First-principles data

formula, space group, system, theory, remark, result
In2GaAlS6, P-6m2, 1 GPa, DFT (r2SCAN), -, relative volume variation -1.137 %
HfMoCN, P3m1, applied [11-20]–[0001] shear of +6.75%, DFT-PBE, -, calculated band gap 0.00 eV
ZrPtSe4, P2/m, -, r2SCAN+D3(BJ), -, avg. NN distance at the Zr site (6 neighbors) 2.683 Å
Si2CGe, P3m1, -, DFT (r2SCAN), -, "near-Fermi-level density of states (DOS, window half-width ≈ 0.4 eV) 0.205 states/eV per atom"
B2 CoTi, Pm-3m, -, DFT-PBE, -, magnetization M 0.45 μ_B/atom
ZnSnH6, Imma, -, DFT-PBEsol, doubtful: it includes the strain energy of another functional's geometry, ΔE_f 0.23 eV atom⁻¹
CoAuSi2, Pmn21, -, DFT (r2SCAN), doubtful: it includes the strain energy of another functional's geometry, ΔE_f -0.03 eV atom⁻¹
ReSeTe, P-3m1, -, DFT (LDA), doubtful: it relaxed to a cell whose proportions differ from the given one's by over 8%, "near-Fermi-level density of states (DOS, window half-width ≈ 0.2 eV) 0.737 states/eV per atom; largest atomic spin magnetic moment 0.000 Bohr magnetons"